DFT-r2SCAN predicts that a neutral Rh_Al center in Ti₂RhPtCu₂Al₂ (space group P-4m2) (32 atoms/cell) has a density of states within about 0.4 eV of the Fermi level of 0.591 states/eV per atom.

rSCAN predicts that CSn2Pb (space group Pmn21) has a density of states within about 0.4 eV of the Fermi level of 0.383 states/eV per atom.

DFT-HSE06 gives a neutral Cᵢ center in MgPt₂Si₂ (space group C2/m) (30 atoms/cell) a density of states within about 0.4 eV of the Fermi level of 0.208 states/eV per atom.

r2SCAN+D3(BJ) gives Bi substituting for Nb in HfNbTe4 (space group P-3m1) (1 in 4) a density of states within about 0.4 eV of the Fermi level of 0.395 states/eV per atom.

DFT-PBEsol predicts that TaW4N5 (space group Cm) has a density of states within about 0.4 eV of the Fermi level of 0.447 states/eV per atom.

WC gives an Au_Ag center in Mg₂La₃Ag (space group P4/mmm) (1 out of 4) a density of states within about 0.4 eV of the Fermi level of 1.038 states/eV per atom.

DFT-r2SCAN predicts that tantalum disilicide (space group I4/mmm) has a density of states within about 0.4 eV of the Fermi level of 0.261 states/eV per atom.

DFT-HSE06 predicts that Sr2Ir4InGe3 (space group P-4m2) has a density of states within about 0.4 eV of the Fermi level of 0.344 states/eV per atom.